Simulation summary

Σ89 (994)[1-10] symmetric tilt grain boundary in bcc W / PBEsol + Landauer transport (remark: the same calculation in r2SCAN missed its lab check) / specific resistance: 1.23 fΩ m² / mean electron reflection probability: 53.0 % / Landauer conductance per area: 0.4292 ×10¹⁵ S/m²